Simulation summary

- hexagonal ordered YNiGe0.5Si0.5 (space group No. 187): PBEsol density of states within about 0.2 eV of the Fermi level 0.907 states/eV per atom, shear modulus (Hill average) 48.49 GPa, Young's modulus (Hill average) 126.3 GPa, elastic constant C11 214.6 GPa, elastic constant C12 95.05 GPa, elastic constant C13 90.01 GPa